monoclinic Zn6Pd5(010) (space group C2/m), 12.8 Å thick layer / r2SCAN / γ_surf: 1.17 J m⁻²
rhombohedral CuPd6Ba2P(11-20) (space group R-3m), 10.2 Å thick layer / LDA / density of states within about 0.2 eV of the Fermi energy: 0.445 states/eV per atom
tetragonal W2Ca3N6(101) (space group I4/mmm), 11.4 Å thick layer / PBEsol / γ_surf: 1.09 J m⁻²
trigonal HgCdSSe(11-20) (space group P3m1), 8.5 Å thick layer / PBEsol / electron affinity: 4.52 eV
cubic Al2Sc6O (space group Fm-3m), C dopant on an O site (C_O), site fraction 1/4 / PBEsol / density of states within about 0.4 eV of the Fermi energy: 0.903 states/eV per atom
tetragonal BiTi (space group P4/nmm) / PBEsol+DMFT / largest screened d-shell local moment in the paramagnetic phase: 0.171 Bohr magnetons / max. d-shell μ_inst: 1.671 Bohr magnetons / mass enhancement m*/m: 1.181
Sr2Li3AgAl2Se8 (space group P2) / SevenNet-0 (machine-learned potential) (remark: doubtful) / polycrystalline transverse sound velocity: 1.623 km/s / θ_D^el: 184.9 K
orthorhombic Pt4Ti3Si4 (space group Immm) / HISS / theoretical electronic band gap: 0.00 eV
trigonal CuYS2(11-20) (space group P3m1), 3.9 Å thick layer / GW (G0W0@PBE) / theoretical minimum vertical band gap: 3.652 eV
orthorhombic Hg2CdTe3 (space group F222) / OFR2 / density of states within about 0.2 eV of the Fermi energy: 0.382 states/eV per atom
monoclinic Sn2Si5 (space group C2/m) / r²SCAN+rVV10 (remark: doubtful: the gap is so narrow that the bands may be inverted) / hole eff. mass (directional harmonic avg.): 0.176 m0
tetragonal Al2Ga3As5 (space group I-4m2), Ge dopant on a Ga site (Ge_Ga) (site 2 of 2), site fraction 1/9 / r2SCAN / a: 4.030 Å / unit cell dimension c: 28.41 Å / average distance from the impurity site to the 4 nearest atoms: 2.522 Å / relative change in volume per atom: 1.103 %
layered NbLiO2, Br dopant on an O site (Br_O), site fraction 1/16 / vdW-DF / theoretical max. energy gap near E_F: 0.438 eV / theoretical energy gap between occupied and unoccupied states: 0.000 eV
rhombohedral CdZnCaTeO6 (space group R3) / CAM-B3LYP / volume per atom: 12.5 A^3/atom
orthorhombic NiCdF4 (space group Cmmm) / N12-SX / theoretical electronic band gap: 4.69 eV
monoclinic Ga2Li10SeS7 (space group Pm), far configuration / PBEsol / E_int of the pair (< 0 for attraction): -0.009 eV